DFT results

Within r2SCAN+rVV10, a film of YNiSb(110) on YPtSb(110) is found to have an ideal work of separation of 2.95 J/m^2, a closest atomic contact across the interface of 2.70 Å and an interface dipole barrier of -0.281 eV.
Within r2SCAN+rVV10 with HSE06 band edges, the RbCl(110)/IrP$_{3}$(110) interface is found to have a band offset VBM(RbCl) − VBM(IrP$_{3}$) of -4.75 eV and a band offset CBM(RbCl) − CBM(IrP$_{3}$) of 0.846 eV.
the HfS$_{2}$(0001)/tetragonal HfO$_{2}$(101) interface was studied in r2SCAN+rVV10 with HSE06 band edges, where its band offset VBM(HfS$_{2}$) − VBM(HfO$_{2}$) equals 0.834 eV and its band offset CBM(HfS$_{2}$) − CBM(HfO$_{2}$) equals -3.62 eV.
I-42d CuInS2(110) on Fd-3m Si(110) was studied in r2SCAN+rVV10, where its ideal work of separation equals 2.20 J/m^2, its closest atomic contact across the interface equals 2.23 Å and its interface dipole barrier equals -0.233 eV.
Within DFT (r2SCAN), V$_{4}$Ta$_{2}$O$_{9}$ (#165) is found to have a bulk modulus of 181 GPa.
Within r2SCAN+rVV10 with HSE06 band edges, the NaCl(100)/PrOI(001) interface (remark: 4f levels left out) is found to have a band offset VBM(NaCl) − VBM(PrOI) of -0.697 eV and a band offset CBM(NaCl) − CBM(PrOI) of 1.67 eV.
Fm-3m NaCl(110) on C2/c BiO2(100) was studied in r2SCAN+rVV10, where its ideal work of separation equals 0.495 J/m^2, its closest atomic contact across the interface equals 2.21 Å and its interface dipole barrier equals 2.05 eV.
Within r2SCAN+rVV10, NiAs-type VTe is found to have a magnetic moment of 0.00 μB per atom.
Within r2SCAN+rVV10 with HSE06 band edges, the B$_{6}$P(01-12)/Ta$_{3}$N$_{5}$(001) interface is found to have a band offset VBM(B$_{6}$P) − VBM(Ta$_{3}$N$_{5}$) of 0.893 eV and a band offset CBM(B$_{6}$P) − CBM(Ta$_{3}$N$_{5}$) of 1.86 eV.
Within r2SCAN+rVV10, P42/mnm IrO2(100) on I4/mmm TiH2(112) is found to have an ideal work of separation of 4.40 J/m^2, a closest atomic contact across the interface of 1.67 Å and a contact potential difference Φ(IrO$_{2}$) − Φ(TiH$_{2}$) of 2.73 eV.
P-3m1 Mg3Sb2(0001) on R-3m RbHoO2(10-14) was studied in r2SCAN+rVV10 with HSE06 band edges (remark: 4f levels left out), where its band offset VBM(Mg$_{3}$Sb$_{2}$) − VBM(RbHoO$_{2}$) equals 3.48 eV and its band offset CBM(Mg$_{3}$Sb$_{2}$) − CBM(RbHoO$_{2}$) equals -1.06 eV.
Within r2SCAN+rVV10 with HSE06 band edges, the SrF$_{2}$(111)/Cs$_{2}$SnCl$_{6}$(111) interface is found to have a band offset VBM(SrF$_{2}$) − VBM(Cs$_{2}$SnCl$_{6}$) of -0.995 eV and a band offset CBM(SrF$_{2}$) − CBM(Cs$_{2}$SnCl$_{6}$) of 4.16 eV.